crystal; system; method; remark; decadic logarithm of the forward rate coefficient in s⁻¹ at 200 °C; decadic logarithm of the forward rate coefficient in s⁻¹ at 300 °C; decadic logarithm of the forward rate coefficient in s⁻¹ at 400 °C
the reaction CH3CH2I* → CH3CHI* + H* on Rh(111) precovered with 1.9 (Cp) per nm²; 1.57 nm² cell; harmonic transition-state theory on r2SCAN+rVV10//rev-vdW-DF2; "the same calculation in rev-vdW-DF2 missed its lab check on clean surfaces' barriers; only an estimate, as no saddle converged; the slab's lower magnetic state isn't used; may be too fast, as any rise to the separated fragments isn't counted; a reactant or product has no intact minimum; further bonds break past the saddle"; 10.6; 11.0; 11.2